| Formula | Case | Theory | Result |
|---|---|---|---|
| otherwise clean GaAs(001)-c(4×4)α | reaction C(CH3)3* → H* + CH2C(CH3)2(g) (β-hydride elimination; the group's β H atom goes to a surface Ga atom that is two bonds from its site) at the two atoms of one dimer (Ga-C(CH3)3 and bare As), the dimer is the middle one of its block, 1.28 nm² cell | r2SCAN+rVV10 | ZPE correction to the barrier -0.16 eV; zero-point energy correction to the reaction energy to the separated products -0.17 eV |
| α-cristobalite SiO2(101) surface with 4.9 single silanol groups/nm² | reaction O-SiH3* + AcOH → O-SiH2(OAc)* + H2 (co-reactant's ligand exchange; following O-H* + SiH3(NiPr2) → O-SiH3* + HNiPr2; the grafted Si is bonded to one O of the surface), lateral cell size 1.63 nm² | r2SCAN+rVV10 | ΔZPE‡ relative to the adsorbed pre-reaction complex -0.06 eV; change in zero-point energy from the separated reactants to the transition state -0.01 eV; change in zero-point energy upon adsorption, before any reaction 0.04 eV; vibrational zero-point energy of the separated products relative to the separated reactants -0.19 eV |